formula, case, functional, remark, d_TS(Sn–O) of the bond formed in the reaction [Å], d_TS(O–H) of the bond cleaved in the reaction [Å], d_TS(Sn–Cl) of the bond cleaved in the reaction [Å], minimum possible magnitude of the transition state's imaginary frequency [cm-1]
"amorphous Si2N2O with 1.7 NH2, 3.4 OH and 3.4 NH per nm²", "reaction O-H* + SnCl4 → O-SnCl3* + HCl, 1.18 nm² cell", r²SCAN+rVV10, one patch of a glass that a learned potential made; the slab has a lower form, 2.09, 1.08, 3.19, 51